Computed values

willemite-II N4Si3 in I-43d, No. 220
functional: WC
energy relative to the P63/m structure: 83.40 meV/atom

Ge3N4 in I-43d, No. 220
functional: DFT-LDA
energy relative to the P63/m structure: 50.63 meV/atom